La2Os4Ga3CuC2 (I4mm); GGA-PBEsol (remark: doubtful: the cell and its end members may not have kept one structure); energy relative to the composition-weighted average of LaOs$_{2}$Ga$_{2}$C and LaOs$_{2}$Cu$_{2}$C in their P4/mmm forms -53.50 meV per atom
LaOs$_{2}$GaCuC (P4mm, no. 99); MS1 (remark: doubtful: it includes the strain energy of another functional's geometry); energy relative to the composition-weighted average of LaOs$_{2}$Ga$_{2}$C and LaOs$_{2}$Cu$_{2}$C in their P4/mmm forms -79.67 meV per atom